DFT results

rock-salt ThN (space group Fm-3m) by r²SCAN → DOS at the Fermi level (SOC included) 0.50 per eV per atom
Cl6 H1 Os1 Tl1 (space group Cm) by r2SCAN+rVV10 → average Bader volume per Tl atom 31.6 Å³, average Bader volume per Os atom 13.6 Å³, average Bader volume per H atom 2.4 Å³, average Bader volume per Cl atom 27.9 Å³
Ca2AmNbO6 (space group Pc) by r²SCAN → net magnetic moment μ 0.60 Bohr magnetons per atom
Ga1 Ni3 (space group Pm-3m) by r2SCAN with spin–orbit coupling → spin magnetisation 0.26 T; vs measured: Ga1 Ni3 (Pm-3m): saturation moment per atom = 0.029 μB (doped with 0.1 at.% Fe; printed per Fe atom, magnetization)